r²SCAN+rVV10 gives a top Ga atom (originally bonded to 5 F) carrying 3 OH (the surface has 3 F fewer) on 5-fold site on the GaF3(01-12) surface (in-plane supercell area: 2.01 nm2) a q_Bader(Ga) of 2.12 e, a total Bader charge on the ligands of -1.88 e, a displacement of the Ga atom toward the vacuum of 0.02 angstrom, a minimum Ga-surface bond length of 1.88 angstrom and a number of surface bonds retained by the Ga atom of 2.